Simulation summary

Crystal, Case, Functional, Remark, Core-level C 1s binding-energy shift (relative to C bonded to 3 H and N in gaseous Sb(NMe2)3) [eV], Final-state (screening) part of the C 1s shift (relative to C bonded to 3 H and N in gaseous Sb(NMe2)3) [eV]
OH-terminated α-cristobalite SiO2(101) bearing 4.9 single Si–OH groups per square nanometer, "C atom (in C4H11N2Sb; bonded to 3 H and N; C-N 1.45 Å) of the adsorbed product of the step O-Sb(NMe2)2* + H → O-Sb(NMe2)(NMeCH2)* + H2 (earlier: Sb(NMe2)3 binds at O-H and loses NMe2 as HNMe2), adsorption density 0.61 nm⁻²", r2SCAN ΔSCF on r2SCAN+rVV10 geometries, "not checked against measurements; the product may have lower forms; less sure, as electrons probably drifted into a level that the hole pulls down", 0.91, -0.43